Computed values

crystal, symmetry, case, functional, remark, result
adsorbed HBr on bare Mo(110), -, molecularly adsorbed at 0.89 per nm², vdW-DF2, "the same calculation in r2SCAN+rVV10 missed its lab check; at best metastable, as a reacted form is lower in r2SCAN+rVV10", E_ads (negative for stable adsorption) -0.26 eV
CuAu-I ordered InGaAs2, P-4m2, "Pt on Ga's site, net spin 1 μB at charge 0 and 0 μB at charge -1", r²SCAN, "one charge would lose its carrier to a band; from an extrapolated curve; such barriers missed their lab check, and real ones can be far lower", "height of the crossing point above the initial-state minimum in the configuration coordinate diagram, hole capture at q = -1 0.17 eV"
gas-phase dissociative ionization e⁻ + RuCpMe(CO) → RuMe(CO) + Cp⁺ + 2 e⁻, -, -, ωB97M-V//ωB97X-D3(BJ), not checked against measurements, thermochemical onset at 0 K 12.09 eV
brookite SnO2, -, under stress-free conditions, DFT-LDA, the same calculation in r2SCAN+rVV10 missed its lab check; the brookite cell's phonons weren't tested, total energy referenced to the rutile polymorph 190.1 meV per formula unit
Fe adatom on free-standing 1H-phase MoS2 monolayer with three missing S columns about a single ring, -, "as-landed position, N_sheet = 75 with PBC", r2SCAN+rVV10, -, highest occupied level relative to vacuum on the atom side -5.64 eV; energy of the lowest unoccupied state referenced to the atom-side vacuum level -5.17 eV
aluminum nitride, P63mc, "shear displacement of 1/3[1-100] across the (0001) slip plane, glide-type plane, not shuffle", PBEsol on r2SCAN geometries, not checked against measurements, "unstable stacking fault energy γ_usf with relaxation only normal to the slip plane 2358 mJ/m²; generalized stacking fault energy (GSFE) at the end of the slip path, relaxed only normal to the fault plane 192 mJ/m²"
zincite (zinc oxide), -, "zinc monovacancy, charge +1, spin 3/2, about C3v symmetry, nucleus: Zn with 4 O at 1.91 to 2.00 Å, 3.29 Å from the atom with the most spin, mean of 3 alike", PBEsol on HSE06 geometries, -, CQ(⁶⁷Zn) -10.3 MHz; site spin magnetisation (Voronoi-cell integration) 0.014 electrons
gaseous W(N2), -, name: (dinitrogen)tungsten, ωB97X-D3(BJ), a ground state's spin is unsure, net Hirshfeld charge on the W atom -0.02 e; Hirshfeld charge on the dinitrogen ligand 0.02 e; integrated spin density on the W atom (Hirshfeld partitioning) 3.52; Hirshfeld spin population on the dinitrogen ligand 0.47
the gas-phase reaction GeCl3(NHEt) → GeHCl3 + HN=CHMe, -, -, transition-state theory on PBE0-D3(BJ), not checked against measurements, log10 k∞ (s⁻¹) at 200 °C -17.4; log10 k∞ (s⁻¹) at 300 °C -12.0; log10 k∞ (s⁻¹) at 400 °C -8.3
"AlCl3 adsorbed on Si(100)-(2×1), with one NH2 and one H on each dimer, and every NH2 on the same side of the row", -, "coverage 0.85 per nm², intact", r2SCAN+rVV10, not checked against measurements, adsorption energy relative to ½ Al2Cl6 -1.39 eV
amorphous SiO2 with 4.1 OH per nm², -, "tricarbonyl(2,3-dimethylbutadiene)ruthenium adsorbed on a full inhibitor layer of acetic acid (bound by AcOH + OH* → C2H3O2* + H2O; 3.4 per nm²), less one molecule per cell,, 1.45 nm² cell, gas at 10 Pa", transition-state theory on rev-vdW-DF2//r2SCAN+rVV10, not checked against measurements; one patch of a glass that a learned potential made; the slab has a lower form; with estimated vibrations, "log10 θeq of the intact molecule at 250 °C, neglecting reactions -9.1"
MnP-type zirconium monotelluride, -, "structure optimized with r2SCAN, axes chosen so that a > c > b", r2SCAN + Boltzmann transport with a constant mean free path, this method missed its lab check, single-band carrier concentration at 295 K from the absolute value of the mean RH 0.543 ×10²² cm⁻³; Hall-effect mobility at 295 K per nm of carrier mean free path 2.77 cm² V⁻¹ s⁻¹
precursor complex in the gas-phase formation of SiCl2(CH2CH2CH3)(OSiF(OSiH3)2) and HCl from SiCl3(CH2CH2CH3) and SiF(OH)(OSiH3)2, -, singlet; second reactant: a molecular model of a silanol beside a fluoride; surface modeled: silica, ωB97M-V//ωB97X-D3(BJ), not checked against measurements, H − H(separated reactants) at 298 K -26.3 kJ/mol
amorphous silicon oxycarbide with 9% C and no H (modelled as Si42C10O64), -, one HCl molecule, rev-vdW-DF2 on r2SCAN+rVV10 geometries, "not checked against measurements; the glass is a bond-switching model; for the intact gas, which may also react with the glass; in some cells the top is approximate, as no saddle converged", "energy barrier for permeation from the gas phase to the highest saddle point on the most favourable path through the glass, median across 5 simulation cells 0.75 eV; overall diffusion barrier along the optimal minimum-energy path (MEP) through the glass, referenced to the lowest-energy site (5-cell median) 1.26 eV"
gaseous AlMe2(hfac), -, name: (hexafluoroacetylacetonato)dimethylaluminium, binary-encounter-Bethe (BEB) theory on Hartree-Fock orbitals with an ωB97M-V threshold, not checked against measurements, total EI cross section (10 eV) 0.0604 Å²; total EI cross section (12 eV) 0.398 Å²; total EI cross section (15 eV) 1.51 Å²; total EI cross section (20 eV) 4.68 Å²; total EI cross section (30 eV) 11.6 Å²; total EI cross section (50 eV) 19.0 Å²
O_i in a-In-Ga-Zn-O (In:Ga:Zn = 1:2:1), -, "peroxide site, bond lengths at q = 0: O(1)–Ga 1.89 Å, O(1)–Zn 2.09 Å, O(2)–Zn 2.03 Å, O(2)–In 2.16 Å", HSE06 (relaxed in HSE06), "a learned potential made the glass; not checked against measurements, and a related check on crystals missed; one site in one model; a lower form of another sort isn't counted", effective correlation energy U -1.67 eV